formula & system & functional & remark & change in adsorption energy from the clean surface (positive if weaker) [eV] \\
\hline
H$_2$O on Mo(110) precovered with 1.7 ethylbenzene molecules per nm² & 1.75 nm² cell, PhEt: ethylbenzene & r2SCAN+rVV10//rev-vdW-DF2 & the same calculation in rev-vdW-DF2 missed its lab check on clean surfaces; the search may have missed a lower arrangement of the layer; the clean surface's cell may differ in width & 0.15 \\